DFT results

| formula | space group | method | result |
|---|---|---|---|
| Ge1 Mn2 O5 | C2/c, No. 15 | r2SCAN meta-GGA | mass density 4.56 g cm⁻³; formation energy ΔE<sub>cp</sub> relative to the most competing phases 62 meV/atom; E<sub>coh</sub> 4.98 eV/atom |
| Ag1 F4 Na2 | P2<sub>1</sub>/c, No. 14 | r2SCAN meta-GGA | formation enthalpy -2.27 eV/atom |